Task: estimate the SevenNet-0 (machine-learned potential) result for Li2TiWO6 [P4/mmm].
Answer: atomic volume 11.7 Å3/atom